First-principles data

DFT-PBEsol gives the (0001) surface of CuZnAs in P-3m1 (7.2 Å film) an electron work function of 5.11 eV.

r2SCAN+SOC predicts that the Sr₆PtBi₂ (10-10) surface in P-62m (15.2 Å thin film) has an electron work function of 2.41 eV.